## IrGaS3 (P2_1/m)
r2SCAN+rVV10 results
C11: 130 GPa
C12: 46.2 GPa
C13: 21.5 GPa
C22: 175 GPa
C23: 17.7 GPa
C33: 40.3 GPa

## Al3LuPb2O8 (Pn-3m)
r2SCAN meta-GGA results
number of 6s electrons per lead atom in filled states: 1.8
DOS-weighted average of E − E_VBM over occupied Pb 6s states: -5.44 eV
number of 6p electrons per lead atom in filled states: 0.9
DOS-weighted average of E − E_VBM over occupied Pb 6p states: -2.35 eV
number of 5d electrons per lutetium atom in filled states: 1.1
DOS-weighted average of E − E_VBM over occupied Lu 5d states: -2.51 eV

## InNaK2Br6 (P2_1/c)
r2SCAN+rVV10 results
volume per atom: 30.8 Å3/atom

## InAg2Y5 (I4/mcm)
r2SCAN meta-GGA results
electric field gradient (EFG) V_zz at silver nuclei: -4.92 ×10²¹ V/m²
η_Q(Ag): 0.12
electric field gradient (EFG) V_zz at indium nuclei: -0.43 ×10²¹ V/m²
η_Q(In): 0.00
absolute value of the nuclear quadrupole coupling constant of indium: 8.05 MHz
highest pure quadrupole resonance frequency of indium: 1.34 MHz